First-principles data

baddeleyite (ZrO₂), Ga_Zr, spin-polarized, total moment 1 μB at charge state 0 and 0 μB at charge state -1 by HISS (remark: the same atoms are lower as another defect; the carrier changes its orbital on the way; such barriers missed their lab check, and real ones can be far lower) -> Marcus capture barrier (electron capture at charge 0) 1.62 eV
cubic In₂O₃, Pd_In, 6-coordinate In site, mean In–O bond length 2.18 Å, spin-only moments 0 μB (charge +1) and 1 μB (charge 0) by HSE06 (remark: from an extrapolated curve; such barriers missed their lab check, and real ones can be far lower) -> Marcus capture barrier (electron capture at charge +1) 0.16 eV
HfZrO4 [Pc], Sb on Hf's site, net spin 0 μB at charge +1 and 1 μB at charge 0 by HISS (remark: one charge is never the lowest (negative U); such barriers missed their lab check, and real ones can be far lower) -> Marcus capture barrier (electron capture at charge +1) 0.02 eV
monoclinic Ga1 In1 O4 Zn1 [P2/m], Zn_Ga-W_In pair, cations ordered, In site, first shell of 6 O with mean distance 2.19 Å, m_tot = 1 μB at q = +1 and 2 μB at q = 0, metastable (not lowest-energy) state at q = +1 by HSE06 (remark: from an extrapolated curve; such barriers missed their lab check, and real ones can be far lower) -> Marcus capture barrier (electron capture at charge +1) 0.17 eV, classical capture barrier from the configuration-coordinate curves (hole capture at charge 0) 1.32 eV, Marcus capture barrier (hole capture at charge 0) 1.08 eV
ZB GaAs, V_As-B_Ga pair, total spin moment of 0 μB in the +1 charge state and 1 μB in the 0 charge state, with a metastable structure in the 0 charge state by HISS (remark: such barriers missed their lab check, and real ones can be far lower) -> Marcus capture barrier (hole capture at charge 0) 1.23 eV
rutile TiO₂, Pd_Ti, spin-polarized, total moment 0 μB at charge state 0 and 1 μB at charge state -1 by HSE06 (remark: depends on the cell's size; such barriers missed their lab check, and real ones can be far lower) -> Marcus capture barrier (electron capture at charge 0) 0.09 eV
4H-SiC [P63mc], B on C's site next to Mg on Si's site, on the hexagonal site of C and the hexagonal site of Si, net spin 0 μB at charge +3 and 1 μB at charge +2, in a metastable form at charge +2 by HISS (remark: it has rearranged away from the named sites; the same atoms are lower as another defect; one charge is never the lowest (negative U); such barriers missed their lab check, and real ones can be far lower) -> Marcus capture barrier (electron capture at charge +3) 1.06 eV, classical capture barrier from the configuration-coordinate curves (hole capture at charge +2) 0.51 eV, Marcus capture barrier (hole capture at charge +2) 0.48 eV
C [Fd-3m], Si on C's site next to interstitial H, net spin 1 μB at charge 0 and 0 μB at charge -1, in a metastable form at charge 0 by DD-r2SCAN (remark: the pair isn't bound at some charges; such barriers missed their lab check, and real ones can be far lower) -> Marcus capture barrier (electron capture at charge 0) 1.85 eV
bixbyite Y₂O₃, Fe_Y, yttrium site having 6 oxygen neighbours, mean distance 2.28 Å, excess of spin-up over spin-down worth 4 μB at charge -1 and 3 μB at charge -2, charge -1 relaxed to a metastable form by HISS (remark: a real capture probably passes through an excited state; from an extrapolated curve; such barriers missed their lab check, and real ones can be far lower) -> Marcus capture barrier (electron capture at charge -1) 0.17 eV
cubic Sc2O3 [Ia-3], N on O's site, net spin 1 μB at charge +4 and 2 μB at charge +3, in a metastable form at charge +3 by HSE06 (remark: it has rearranged away from the named sites; one charge is never the lowest (negative U); a lower electronic state was found; such barriers missed their lab check, and real ones can be far lower) -> Marcus capture barrier (electron capture at charge +4) 0.30 eV, classical capture barrier from the configuration-coordinate curves (hole capture at charge +3) 1.15 eV, Marcus capture barrier (hole capture at charge +3) 1.05 eV
quartz (SiO₂) [P3₂21], V_O-Zr_Si pair, total spin moment of 0 μB in the +2 charge state and 1 μB in the +1 charge state, with a metastable structure in the +1 charge state by HISS (remark: it has rearranged away from the named sites; one charge is never the lowest (negative U); an unsure charge correction; other motions may carry the capture; one vibration describes it poorly; such barriers missed their lab check, and real ones can be far lower) -> Marcus capture barrier (electron capture at charge +2) 0.64 eV
3C-GaP, Pd_Ga, spin-polarized, total moment 3 μB at charge state 0 and 2 μB at charge state -1 by HISS (remark: the spin is unsure; such barriers missed their lab check, and real ones can be far lower) -> Marcus capture barrier (electron capture at charge 0) 2.45 eV, Marcus capture barrier (hole capture at charge -1) 0.61 eV
c-Si, Siᵢ-Ge_Si pair, total spin moment of 1 μB in the +1 charge state and 0 μB in the 0 charge state, with a metastable structure in the +1 charge state by DD-r2SCAN (remark: it has rearranged away from the named sites; one charge is never the lowest (negative U); one vibration describes it poorly; such barriers missed their lab check, and real ones can be far lower) -> Marcus capture barrier (electron capture at charge +1) 0.23 eV, Marcus capture barrier (hole capture at charge 0) 0.00 eV
Cu2O [Pn-3m], N on O's site, net spin 1 μB at charge 0 and 0 μB at charge -1 by HISS (remark: the carrier changes its orbital on the way; such barriers missed their lab check, and real ones can be far lower) -> Marcus capture barrier (hole capture at charge -1) 1.22 eV
β-Ga2O3 [C2/m], Al on Ga's site next to a vacancy of O, on the O site with 3 Ga neighbours at a mean 1.91 Å and the Ga site with 6 O neighbours at a mean 2.00 Å, net spin 0 μB at charge +2 and 1 μB at charge +1, in a metastable form at charge +2 by HISS (remark: one charge is never the lowest (negative U); the pair isn't bound at some charges; one vibration describes it poorly; the host also self-traps holes; from an extrapolated curve; such barriers missed their lab check, and real ones can be far lower) -> Marcus capture barrier (hole capture at charge +1) 0.39 eV
θ-Al₂O₃ [C2/m], V_O, 3-coordinate O site, mean O–Al bond length 1.83 Å, spin-only moments 0 μB (charge +2) and 1 μB (charge +1) by r²SCAN (remark: one charge is never the lowest (negative U); one vibration describes it poorly; such barriers missed their lab check, and real ones can be far lower) -> Marcus capture barrier (electron capture at charge +2) 0.04 eV, classical capture barrier from the configuration-coordinate curves (hole capture at charge +1) 0.02 eV, Marcus capture barrier (hole capture at charge +1) 0.01 eV
rutile SnO2 [P42/mnm], Zn on Sn's site, net spin 3 μB at charge +1 and 2 μB at charge 0 by DD-r2SCAN (remark: the same atoms are lower as another defect; the carrier changes its orbital on the way; such barriers missed their lab check, and real ones can be far lower) -> Marcus capture barrier (electron capture at charge +1) 0.52 eV, Marcus capture barrier (hole capture at charge 0) 0.00 eV
zircon (ZrSiO₄), V_Zr, spin-polarized, total moment 0 μB at charge state -2 and 1 μB at charge state -3 by HISS (remark: a lower electronic state was found; one charge is never the lowest (negative U); the carrier changes its orbital on the way; one vibration describes it poorly; such barriers missed their lab check, and real ones can be far lower) -> Marcus capture barrier (electron capture at charge -2) 0.00 eV, classical capture barrier from the configuration-coordinate curves (hole capture at charge -3) 0.38 eV, Marcus capture barrier (hole capture at charge -3) 0.14 eV
wurtzite ZnO [P63mc], F on O's site next to a vacancy of Zn, net spin 2 μB at charge +1 and 1 μB at charge 0 by DD-r2SCAN (remark: the carrier changes its orbital on the way; such barriers missed their lab check, and real ones can be far lower) -> Marcus capture barrier (electron capture at charge +1) 0.74 eV, Marcus capture barrier (hole capture at charge 0) 0.00 eV
wurtzite GaN [P63mc], Li on Ga's site next to interstitial Be, net spin 1 μB at charge +1 and 0 μB at charge 0 by r²SCAN (remark: it has rearranged away from the named sites; the same atoms are lower as another defect; one charge would lose its carrier to a band; depends on the cell's size; from an extrapolated curve; such barriers missed their lab check, and real ones can be far lower) -> Marcus capture barrier (hole capture at charge 0) 0.14 eV
beta-Si3N4 [P63/m], B on Si's site next to a vacancy of N, on the N site with 3 Si neighbours at a mean 1.73 Å, net spin 1 μB at charge +1 and 0 μB at charge 0 by r²SCAN (remark: one charge is never the lowest (negative U); from an extrapolated curve; such barriers missed their lab check, and real ones can be far lower) -> Marcus capture barrier (electron capture at charge +1) 1.88 eV, classical capture barrier from the configuration-coordinate curves (hole capture at charge 0) 0.26 eV, Marcus capture barrier (hole capture at charge 0) 0.27 eV
antiferrodistortive SrTiO₃, Cd_Ti, spin-polarized, total moment 0 μB at charge state 0 and 1 μB at charge state -1 by HSE06 (remark: one charge is never the lowest (negative U); one vibration describes it poorly; depends on the cell's size; may include a distortion of the host itself; from an extrapolated curve; such barriers missed their lab check, and real ones can be far lower) -> Marcus capture barrier (electron capture at charge 0) 0.10 eV, classical capture barrier from the configuration-coordinate curves (hole capture at charge -1) 0.28 eV, Marcus capture barrier (hole capture at charge -1) 0.29 eV
monoclinic HfO₂ [P2₁/c], V_O-C_O pair, 4-fold Hf-coordinated O site (mean distance 2.20 Å) and 3-fold Hf-coordinated O site (mean distance 2.08 Å), total magnetic moment 0 μB for q = 0 and 1 μB for q = -1 by HSE06 (remark: such barriers missed their lab check, and real ones can be far lower) -> Marcus capture barrier (electron capture at charge 0) 0.00 eV
ceria (CeO2) [Fm-3m], vacancy of O, net spin 1 μB at charge +1 and 2 μB at charge 0 by HISS (remark: such barriers missed their lab check, and real ones can be far lower) -> Marcus capture barrier (electron capture at charge +1) 0.01 eV, Marcus capture barrier (hole capture at charge 0) 1.10 eV
sinoite (Si₂N₂O), Cu_Si, spin-polarized, total moment 4 μB at charge state +1 and 3 μB at charge state 0 by DD-r2SCAN (remark: such barriers missed their lab check, and real ones can be far lower) -> Marcus capture barrier (hole capture at charge 0) 0.06 eV
BN [F-43m], interstitial H, net spin 0 μB at charge +1 and 1 μB at charge 0 by r²SCAN (remark: such barriers missed their lab check, and real ones can be far lower) -> Marcus capture barrier (electron capture at charge +1) 0.26 eV, Marcus capture barrier (hole capture at charge 0) 1.75 eV
zinc-blende SiGe, Oᵢ-Hᵢ pair, ordered-alloy cell, N↑ − N↓ equivalent to 1 μB with defect charge 0 and 0 μB with defect charge -1 by DD-r2SCAN (remark: one charge is never the lowest (negative U); from an extrapolated curve; such barriers missed their lab check, and real ones can be far lower) -> Marcus capture barrier (electron capture at charge 0) 0.04 eV, classical capture barrier from the configuration-coordinate curves (hole capture at charge -1) 0.01 eV, Marcus capture barrier (hole capture at charge -1) 0.00 eV